1. Al3N4Y (space group #186): DFT-r2SCAN largest coupling of a longitudinal thickness vibration 8.9 %, largest longitudinal piezoelectric strain coefficient 9.5 pC/N, largest longitudinal piezoelectric stress coefficient 1.64 C/m², largest transverse coefficient e31,f of a clamped film 1.34 C/m², largest longitudinal piezoelectric voltage coefficient 81.9 mV m/N, largest harvesting figure e31,f²/ε 17.4 GPa
2. Cd4S3Se (space group #31): DFT-HSE06 calculated band gap 2.00 eV